Simulation summary

C [Fd-3m], Si on C's site next to interstitial H, net spin 0 μB at charge +1 and 1 μB at charge 0, in a metastable form at charge +1; DFT-HSE06 (remark: the pair isn't bound at some charges); transition level above valence band (+1/0) 1.98 eV; transition level below conduction band (+1/0) 3.32 eV